r²SCAN predicts that interstitial helium (He_i) diffusion in cubic RuAl [Pm-3m] (highest saddle point along the three-dimensional migration path, He adjacent to 1 Ru and 2 Al) has a Bader charge of He of -0.19 e and a Bader volume of He of 3.7 Å³. r²SCAN+rVV10 predicts that one He atom in a-SiO2 after densification (saddle point at a single cell's diffusion bottleneck, in an Si6O6 ring, centered 1.85 Å from the closest atom of the guest-free glass, closest contact d(He–O) = 2.13 Å) (remark: the glass is a bond-switching model) has a Bader charge of He of -0.02 e, a largest displacement of an atom of the glass of 0.30 Å and a strain energy of the glass of 0.14 eV. r²SCAN+rVV10 predicts that one He atom in amorphous Ga2O3 (at one cell's lowest site, centred 2.51 Å from the nearest atom of the undisturbed glass, closest contact He to O 2.54 Å, at rest) (remark: a learned potential made the glass) has a Bader charge of He of -0.02 e, a largest displacement of an atom of the glass of 0.08 Å and a strain energy of the glass of 0.01 eV. r²SCAN+rVV10 predicts that one He atom in amorphous HfO2 (at one cell's bottleneck, in a ring of 3 Hf and 3 O atoms, centred 1.62 Å from the nearest atom of the undisturbed glass, closest contact He to O 1.94 Å, at the transition state) (remark: a learned potential made the glass) has a Bader charge of He of -0.04 e, a largest displacement of an atom of the glass of 0.38 Å and a strain energy of the glass of 0.57 eV. r²SCAN+rVV10 gives one He atom in HfSiO4 (amorphous) (transition state, bottleneck of one cell, ring atoms: 2 Hf, 3 Si and 5 O, center to nearest atom of unperturbed glass: 2.28 Å, shortest contact: 2.39 Å for He–O) (remark: a learned potential made the glass) a Bader charge of He of -0.02 e, a largest displacement of an atom of the glass of 0.12 Å and a strain energy of the glass of 0.03 eV. r²SCAN (VASP) gives interstitial helium at an intrinsic stacking fault on the (111) plane of cubic Ge [Fd-3m] (q = 0) a Bader charge of He (on the lowest site in the fault) of -0.1 e, a shortest He-Ge distance (on the lowest site in the fault) of 2.662 Å, a Bader charge of He (far from the fault) of -0.1 e, a shortest He-Ge distance (far from the fault) of 2.507 Å and a relaxation volume (far from the fault) of 4.2 Å³. r²SCAN predicts that helium interstitial at the I1 intrinsic stacking fault on the (0001) plane in hexagonal InN [P63mc] (q = 0) has a Bader charge of He (on the lowest site in the fault) of -0.08 e, a distance from He to its nearest atom (on the lowest site in the fault) of 2.208 Å, a Bader charge of He (far from the fault) of -0.07 e, a distance from He to its nearest atom (far from the fault) of 2.355 Å and a relaxation volume (far from the fault) of 2.9 Å³. r²SCAN+rVV10 gives one He atom in low-k organosilicate glass (SiCOH) with a 2:3 CH3:Si ratio (Si27C18O45H54 supercell) (solute at rest in its lowest-energy site in one amorphous cell, centred 3 Å from the nearest atom of the solute-free host, minimum solute–host separation r(He–H) = 3.01 Å) (remark: the glass is a bond-switching model) a Bader charge of He of -0.01 e, a largest displacement of an atom of the glass of 0.02 Å and a strain energy of the glass of 0.00 eV.